Simulation summary

| Formula | Space group | System | Theory | Density of states within about 0.2 eV of the Fermi energy [states/eV per atom] | Strain energy E_s [meV per atom] | Tangential stress [GPa] |
|---|---|---|---|---|---|---|
| NbTaMo4 | Cmmm | +1.5% shear strain between [100] and [001] | r²SCAN+rVV10 | 0.407 | 1.828 | 2.353 |